Calculated properties

According to HLE17, AgIn2AsTe2 (I-4m2) (remark: doubtful: the gap is so narrow that the bands may be crossed or inverted) has a calculated minimum direct band gap of 0.142 eV.